{"formula": "elemental silicon-I", "case": "Zn_Si-Zn_Si associate, charge -1, spin 1/2, about C2h symmetry, nucleus: Si with 1 Zn at 2.33 Å and 3 Si at 2.33 to 2.36 Å, 4.02 Å from the atom with the most spin, mean of 2 alike", "xc": "PBEsol on HSE06 geometries", "remark": "probably depends on the cell's size; rough, as it's sensitive to the k-mesh; the isotropic part lacks core polarization", "²⁹Si isotropic hf coupling (Axx + Ayy + Azz)/3 [MHz]": 4.77, "anisotropic ²⁹Si hyperfine constant b (A∥ = a + 2b) [MHz]": -0.79}
{"formula": "Ge(110) surface covered with adsorbed hydrogen", "case": "reaction AsH3(g) + H* → AsH2* + H2(g) (exchange with a surface group; the two bonds swap partners) at a surface Ge atom, 1.36 nm² slab cell", "xc": "ωB97M-V//r²SCAN+rVV10", "remark": "not checked against measurements", "adsorption energy before reaction, E(adsorbed) − E(separated) [eV]": -0.18, "E_rxn (separated products vs. separated reactants) [eV]": -0.44, "reaction energy ΔE, separated reactants → adsorbed products (before desorption) [eV]": -0.49, "desorption energy of the gaseous product [eV]": 0.05}
{"formula": "fragmentation of gaseous RhCl(PF₃)₂ into RhCl(PF₃) and PF₃⁻ upon electron capture", "xc": "r²SCAN-D4//ωB97X-D3(BJ)", "remark": "not checked against measurements; a ground state's spin is unsure", "thermochemical reaction threshold ΔE(0 K) [eV]": 2.42}
{"formula": "SiClOCH(CH₂N(CH₃)₂)(CH₃)(a) fragmentation to SiOCH(CH₂N(CH₃)₂)(CH₃)(a) + Cl(a) on (111)-oriented NiSi₂ with a terminating layer of Si", "xc": "harmonic transition-state theory on r²SCAN+rVV10//rev-vdW-DF2", "remark": "the same calculation in rev-vdW-DF2 missed its lab check on barriers", "200 °C forward rate constant, log10(k/s⁻¹)": 9.2, "300 °C forward rate constant, log10(k/s⁻¹)": 9.9, "400 °C forward rate constant, log10(k/s⁻¹)": 10.4, "base-10 logarithm of the per-site reverse rate constant in s⁻¹ at 300 °C and unit coverages": 8.0}